First-principles data

When TiTaRe2 [Fm-3m, #225] (gap: HSE06, wavelength: 365, period: 100, width: 30, height: 150) is calculated with PBEsol, with independent particles, the film RI at 365 nm is 4.20 and the optical constant k of the film at 365 nm is 3.25.